MgAu4Zn3 (R3) was studied in DFT-r2SCAN, where its magnetization M equals 0.0 μB per atom.

Dy2Au2In (P4/mbm) was studied in DFT-r2SCAN, where its electrical resistivity of a square nanowire 8 nm wide at room temperature (r2SCAN) equals 34.7 μΩ cm.

Within HSE06+D3, Ga16W2O24Se3S (Cm) is found to have a theoretical minimum direct energy gap of 2.17 eV, a density of 6.67 g/cc and a ΔE vs. competing phases of 38 meV atom⁻¹.

Within DFT-r2SCAN, orthorhombic Sr2Ge (Pnma) is found to have a r2SCAN Boltzmann-transport lattice thermal conductivity κ_l along the best-conducting direction at 600 K of 0.75 W/m-K, a mean κ_lat at 600 K with no phonon–isotope scattering (r2SCAN phonon BTE) of 0.71 W/m-K, a fractional four-phonon contribution to the inverse lifetime of heat-carrying phonons at 600 K from Boltzmann transport theory at the r2SCAN level of 16.0 %, a phonon mean free path at 50% cumulative lattice thermal conductivity at 600 K (BTE, r2SCAN) of 5.0 nm, a lattice thermal conductivity κ_a at 600 K from r2SCAN BTE calculations of 0.69 W/m-K and a b-axis lattice thermal conductivity at 600 K from the Boltzmann transport equation with r2SCAN of 0.70 W/m-K.

TlHoTe2 (R-3m) was studied in a thermal average over PBEsol's bands (fitted to HSE06's), where its electron conductivity mass m*_c from the HSE06 band structure equals 0.635 mₑ.

Within DFT-r2SCAN, La4HfTiNb2O6N6 (P1) is found to have a magnetization M of 0.0 μB per atom.

Pd3S (112) (Cmcm) was studied in DFT-PBEsol, where its surface energy equals 1.1 J/m2.

Within DFT-r2SCAN, Ba2Si3O8 (P21) is found to have a bulk modulus K of 63 GPa.

TiGeWO6 (Cmmm) was studied in DFT-r2SCAN (remark: without LO-TO splitting), where its maximum zone-center phonon frequency (no LO-TO splitting) equals 888 cm^-1.

NF3 (Pnma) was studied in HSE06+D3, where its formation energy from the elements equals -0.5 eV atom⁻¹.

CaCdS2 (R-3m) was studied in r²SCAN+rVV10, where its bulk modulus K equals 74 GPa.

Within DFT-r2SCAN, Y11Fe12C18 (I-43m) is found to have a shear modulus of elasticity of 93 GPa and a Young's modulus E of 232 GPa.

Cu2O (Pn-3m) was studied in the Bethe-Salpeter equation (on r²SCAN's bands), where its Bethe-Salpeter binding energy E_b of the first singlet exciton equals 0.085 eV, its exciton singlet–triplet splitting equals 29.7 meV and its energy of the first non-dark singlet exciton relative to the lowest singlet equals 85 meV. Measurements on it find an exciton binding energy of 97 meV (single crystal, dipole-forbidden exciton at direct gap).

Within PBEsol+U, of the electrons alone, at long wavelengths, KBa7Fe2Ti3Nb3O24 (R3m) is found to have a refr. index of 2.503 and a double refraction of 0.000.

Ca2BN2 (R-3m) (spin-orbit: if heavy) was studied in phonons alone in r²SCAN, at 300 K, where its resistivity due to phonon scattering at room temperature, calculated with the r2SCAN functional and any correction for spin-orbit interaction equals 29.60 μΩ cm and its conduction-electron mean free path at room temperature calculated with r2SCAN plus any correction for spin-orbit interaction equals 15.3 nm.

Within DFT-HSE06, Pb2SeS (R-3m) is found to have a formation energy from the elements of -0.6 eV atom⁻¹.

Within DFT-HSE06, Cu2HgSiS4 (I-42m) is found to have an atomic volume of 20 Å³ per atom.

triclinic Mg2B2O5 was studied in DFT-r2SCAN, where its r2SCAN Boltzmann-transport lattice thermal conductivity κ_l along the best-conducting direction at room temperature equals 13.31 W/m-K.

AgScO2 (P2/c) was studied in DFT-r2SCAN, where its formation energy from the elements equals -2.4 eV atom⁻¹.

Within r²SCAN+rVV10, La6YS8 (100) (Fm-3m) is found to have a surface energy of 0.8 J/m2.

Within DFT-r2SCAN, Ga4Hf5O16 (C2/m) is found to have a density of 7.77 g/cc, a ΔE vs. competing phases of 53 meV atom⁻¹ and an atomisation energy per atom of 6.61 eV atom⁻¹.

ordered CdSe0.75S0.25 (P-43m) was studied in DFT-HSE06, where its theoretical minimum direct energy gap equals 1.60 eV.

Within r²SCAN+rVV10, La3SbTe2 (Immm) is found to have a formation energy from the elements of -1.8 eV atom⁻¹.

PdTi4N3 (P63/mmc) was studied in DFT-r2SCAN, where its atomic volume equals 11 Å³ per atom.